{"compound": "Li3 Sn1", "space_group": "Fm-3m", "method": "PBEsol", "bulk modulus B [GPa]": 31}
{"compound": "Ba1 Ge2 Pb1 Ru1", "space_group": "I4mm", "method": "HSE06", "bulk modulus B [GPa]": 78}
{"compound": "ordered Mg0.25Cd0.25Zn0.25Hg0.25S", "space_group": "Pmm2", "method": "r2SCAN", "bulk modulus B [GPa]": 64}
{"compound": "H8 O12 P2 Zn3", "space_group": "P21/c", "method": "CHGNet 0.3.0 (machine-learned potential)", "bulk modulus B [GPa]": 42}